Simulation summary

* amorphous Ta$_{2}$O$_{5}$ with 4.7 OH per 100 Å² of surface, reaction O-H* + Si(nPr)(OMe)3 → O-Si(nPr)(OMe)2* + MeOH (Si(nPr)(OMe)3 = trimethoxy(propyl)silane), supercell area of 1.27 nm²: rev-vdW-DF2//r2SCAN+rVV10 (remark: not checked against measurements; one patch of a glass that a learned potential made; the slab has a lower form) reaction energy between isolated reactants and isolated products, surface annealed -1.27 eV
* clean TiN(100) surface, H2 adsorbed on a full inhibitor layer of acetylacetone (enol) (bound by Hacac → C5H7O2* + ½ H2; 3.4 per nm²), supercell area of 1.78 nm²: r2SCAN+rVV10 shortest adsorbate–surface H–Ti distance (H of the adsorbate, Ti of the surface) 2.12 Å, total Bader charge of the adsorbed molecule 0.00 e
* acetylacetonate detachment step Al(C5H7O2)Cl* → AlCl* + C5H7O2* on Al$_{3}$Sc(111) (Al/Sc-terminated), acac: acetylacetonate: rev-vdW-DF2 (remark: this method missed its lab check; DFT didn't follow the whole path) reaction barrier measured from the adsorbed reactant 0.68 eV
* reaction Ru(cymene)(chd)* → Ru(cyclo[C(CH(CH3)2)CHCHC(CH2)CHCH])(chd)* + H* on Ru(0001) precovered with 3.8 NH per nm², 1.59 nm² cell, chd: 1,3-cyclohexadiene, cymene: p-cymene: optB88-vdW//rev-vdW-DF2 (remark: the same calculation in rev-vdW-DF2 missed its lab check on clean surfaces' barriers; it binds differently on the clean surface) change in transition-state energy from the clean surface, with both energies relative to the gas 0.73 eV
* α-cristobalite SiO$_{2}$(101) with single silanols (one OH per surface Si) at 4.9 per nm², reaction O-H* + Mn(EtCp)2 → O-Mn(EtCp)* + EtCpH (first ligand exchange), surface supercell of 1.63 nm²: r2SCAN+rVV10 (remark: the gas's spin state is unsure) ZPE(TS) − ZPE(separated reactants) -0.12 eV, ΔE$_{ZPE}$ of adsorption, prior to reaction 0.06 eV, ZPE contribution to the overall reaction energy, with reactants and products both at infinite separation -0.01 eV
* SiHCl$_{3}$ adsorbate on a bare β-Ga$_{2}$O$_{3}$(010) slab, undissociated, 0.73 molecules/nm²: r2SCAN+rVV10 (remark: the surface is metastable, as it has a lower form; at best metastable, as a reacted form is lower in r2SCAN+rVV10) E$_{def}$,surf 1.38 eV, ΔE$_{def}$ of the adsorbate 2.95 eV, interaction term of the adsorption energy, with adsorbate and surface in their deformed geometries -6.37 eV, dispersion component of the adsorption energy from the nonlocal correlation functional -0.46 eV, change in zero-point energy upon adsorption 0.05 eV, top harmonic vibrational wavenumber of the adsorbate 1638 cm-1
* S at the coincidence interface of Ir(111) with Ti-terminated TiN(111), one solute atom per 1.02 nm², matched at 16:13 surface cells, rotated by 13.9°, TiN strained by 0.8% and 0.8%: r2SCAN (remark: this method missed its lab check; an idealized interface, with no sites tried inside the TiN; the conductor would break within itself first) Rice-Wang ΔW$_{sep}$ per solute, solute retained on the cleaved TiN surface (< 0 embrittling) -5.29 eV, W$_{sep}$(segregated) − W$_{sep}$(clean) per unit area, solute on the TiN fracture surface -0.83 J/m^2
* lithium–iodine neutral-atom pair in isolation, lowest electronic state found, relative to the separated-atom limit: scalar-relativistic ωB97M-V (remark: not checked against measurements) pair interaction energy at an interatomic distance of 1.4 Å 7.557 eV, pair interaction energy at an interatomic distance of 1.5 Å 4.113 eV, pair interaction energy at an interatomic distance of 1.6 Å 1.583 eV, pair interaction energy at an interatomic distance of 1.8 Å -1.540 eV, pair interaction energy at an interatomic distance of 2 Å -3.037 eV
* bare amorphous InGaZnO4, surface O atom (bonded to O and 2 Ga; 2.4 Å below the adsorbate-free surface's top heavy atom; one of 2 alike) beside reacted XeF2 (split into Xe (on Zn) and 2 × F (on Ga)), coverage 0.86 per nm²: r2SCAN on r2SCAN+rVV10 geometries (remark: one small patch, and a learned potential made the glass; other products may be lower; less sure, as electrons probably drifted into a level that the hole pulls down) Bader atomic charge q(O) in the core-hole final state, hole charge counted -0.44 e
* In-Ga-Zn oxide (amorphous, 1:2:1 metal atomic ratio), Ga atom (bonded to 4 O; 3.91 Å from the defect) at an O vacancy holding one H (charge -1; as H on metal; the missing O was bonded to 1 In and 2 Ga; nearest metals In at 1.6 Å, Ga at 1.7 Å, Ga at 2.0 Å, Zn at 3.4 Å and In at 3.8 Å): r2SCAN (remark: such values missed their lab check; a learned potential made the glass; metals trap two of the electrons, and in HSE06 such forms are almost never as stable as charge +1) ⁷¹Ga NMR quadrupolar coupling parameter C_Q 16.4 MHz, electric field gradient asymmetry parameter 0.38
* amorphous In-Ga-Zn oxide (In:Ga:Zn = 1:1:4), Zn atom (neighbours O at 1.91, 1.98 and 2.01 Å; nearest metal Zn at 2.84 Å; 1.88 Å from the defect) at an O vacancy (charge +1; the missing O was bonded to 1 Ga and 2 Zn; nearest metals Ga at 1.7 Å, Zn at 1.9 Å, Zn at 2.8 Å, Ga at 3.3 Å and Zn at 3.4 Å): LAK on r2SCAN geometries (remark: not checked against measurements; a learned potential made the glass; the isotropic part lacks core polarization; this form is never the stable one in HSE06) contact hyperfine coupling to the Zn-67 nucleus 145 MHz, ⁶⁷Zn hyperfine coupling A$_{xx}$ (smallest-magnitude principal value) 135 MHz, principal ⁶⁷Zn hyperfine coupling constant of intermediate magnitude 137 MHz, largest-magnitude principal value of the ⁶⁷Zn hyperfine tensor 163 MHz
* gas-phase reaction Al(SiH3)3 → Al(SiH3)2 + SiH3: PBE0-D3(BJ) (remark: not checked against measurements) DH_298 (bond dissociation enthalpy) 271.3 kJ/mol, ΔS$_{rxn}$ at 298 K and 1 bar 136 J/(mol K)